Simulation summary

crystal; space group; method; remark; result
FeGa2Sn; P-1; r²SCAN; -; "crystal density 6.51 g/cm^3; formation energy with respect to competing phases 78 meV per atom; cohesive energy per atom 3.40 eV/atom; density of states at the Fermi energy 0.30 per eV per atom"
Mg3 Sb4 Sc1 Ti1; R3m; r2SCAN+rVV10; the magnetic order is undecided; total magnetic moment per atom 0.13 Bohr magnetons per atom
Li3 Mn1 O6 Si1; P21/m; HSE06; -; "largest site-resolved magnetic moment 3.39 Bohr magnetons; magnetisation μ_0M 0.00 T; min(E_non-FM) − E_FM -2 meV per magnetic atom"
Ni1 Pd5 Se1; P4/mmm; r²SCAN; -; volume per atom 15.6 A^3/atom